Calculated properties

A Ge$_{\mathrm{Al}}$ center in Ru$_2$Al$_3$ [I4/mmm, no. 139] (the lowest of the inequivalent sites) was studied in r2SCAN meta-GGA, where its partial charge on germanium from Bader analysis equals -0.26 e, its Ge magnetic moment equals 0 μB, its relaxation volume equals 0.4 Å³, its nearest Ge–Ru separation equals 2.50 Å and its nearest Ge–Al separation equals 2.69 Å.

A Ge$_{\mathrm{N}}$ center in V$_2$N [P$\bar{3}$1m, no. 162] (the lowest of the inequivalent sites) was studied in r2SCAN meta-GGA, where its partial charge on germanium from Bader analysis equals -1.29 e, its Ge magnetic moment equals 0 μB, its relaxation volume equals 15.7 Å³, its nearest Ge–V separation equals 2.28 Å and its nearest Ge–N separation equals 2.90 Å.

The La$_{\mathrm{Al}}$–Ge$_{\mathrm{Al}}$ center in corundum (Al$_2$O$_3$) (charge -1, atom: Ge with 6 O at 2.04 to 2.32 Å, part of the defect) was studied in r2SCAN meta-GGA, where its net Bader charge on Ge in the ground state equals 1.35 e.

an extra Ge atom in amorphous MoN (relaxed from the largest voids, mean over sites) was studied in r2SCAN meta-GGA (remark: a learned potential made the glass), where its Bader partial charge of germanium at the transition state of the lowest-activation-energy hop equals 0.37 e, its Bader volume of Ge at the transition state of the easiest hop equals 14.5 Å³, its magnetic moment of Ge at the saddle point of the jump with the lowest migration barrier equals 0 μB and its minimum Ge–neighbour separation at the saddle point of the most facile hop equals 2.04 Å.

An added Ge atom in CoSi2 [Fm-3m] (having taken the site of one Co, which it pushed off) was studied in r2SCAN meta-GGA, where its partial charge on germanium from Bader analysis equals -0.70 e, its Ge magnetic moment equals 0 μB, its relaxation volume equals 14.5 Å³, its nearest Ge–Co separation equals 2.40 Å and its nearest Ge–Si separation equals 2.47 Å.

Within r2SCAN meta-GGA, a Ge$_{\mathrm{W}}$ center in WN [Pm$\bar{3}$m, no. 221] is found to have a partial charge on germanium from Bader analysis of 1.07 e, a Ge magnetic moment of 0 μB, a relaxation volume of -0.4 Å³ and a nearest Ge–N separation of 2.11 Å.

Within r2SCAN meta-GGA, Ge substituting for Cu in amorphous Cu$_{50}$Ta$_{50}$ (mean over sites) (remark: a learned potential made the glass) is found to have an atoms-in-molecules (AIM) charge on Ge of -0.80 e, a Bader volume of Ge of 16.1 Å³, a μ(Ge) of 0 μB and a shortest interatomic distance from Ge of 2.38 Å.

Within r2SCAN meta-GGA, the Ge$_{\mathrm{Y}}$–Ge$_{\mathrm{Y}}$ center in C-type Y$_2$O$_3$ (charge -2, on the Y site with 6 O at 2.25 to 2.33 Å and the Y site with 6 O at 2.28 Å, atom: Ge with 3 O at 1.86 to 2.10 Å, part of the defect) is found to have a net Bader charge on Ge in the ground state of 1.26 e.

The Si$_{\mathrm{Ge}}$–Sb$_{\mathrm{Ge}}$ center in tetragonal GeO$_2$ (charge +1) was studied in r2SCAN meta-GGA, where its Bader charge of one Ge atom 4.2 Å from the defect center equals 2.58 e and its Bader charge of one Ge atom 4.4 Å from the defect center equals 2.59 e.

Within r2SCAN meta-GGA, a Ge$_{\mathrm{N}}$ center in Ta$_4$N$_5$ [I4/m, no. 87] (the lowest of the inequivalent sites) is found to have a partial charge on germanium from Bader analysis of -0.64 e, a Ge magnetic moment of 0 μB, a relaxation volume of 9.6 Å³, a nearest Ge–Ta separation of 2.39 Å and a nearest Ge–N separation of 2.59 Å.